Formula, Space group, System, Functional, Surface energy [J/m²]
TaV2C, Cmcm, "(010) surface, ending in C over 2 V", r2SCAN meta-GGA, 2.8
iron aluminum silicide Fe₂Al₃Si₃, P2₁/c, "(011) face, terminated by Si over Si and Fe₃Al₄Si", r2SCAN meta-GGA, 1.7
Y3Pd2Si3, Cmcm, "(100) surface, ending in Y3Pd2Si3 over Y3Pd2Si3", r2SCAN meta-GGA, 1.7
Mg3Ag4, I4/mmm, "(101) surface, ending in half a plane of Mg over Mg and Ag", r2SCAN meta-GGA, 1.1
fibrous red phosphorus (P), -, "(-221) face, terminated by P (out of 6 P) over 3 P (out of 7 P), 4 P, 4 P (out of 7 P), 5 P (out of 6 P) and 8 P", r2SCAN+rVV10, 0.2
Mg₃RhPd₂ intermetallic, P4/mmm, "(110) face, terminated by Mg₃RhPd₂ over Mg₃RhPd₂", r2SCAN meta-GGA, 1.4
F2 I1 Na1 O2(111) surface, Cmcm, terminated by half a plane of NaF₂ over O, r2SCAN meta-GGA, 0.3
EuSi6, Cmcm, "(110) surface, ending in 2 Si over Eu", r2SCAN meta-GGA, 0.7